amorphous InGaZnO4, O atom (bonded to 2 In, 1 Ga and 1 Zn; 3.39 Å from the defect) at interstitial H (charge +1; as a hydroxyl; nearest metals In at 2.5 Å, In at 2.7 Å, In at 2.7 Å, Ga at 2.7 Å and Ga at 2.8 Å) by LAK on r²SCAN geometries (remark: such values missed their lab check; a learned potential made the glass) -> ¹⁷O QCC (C_Q) 1.59 MHz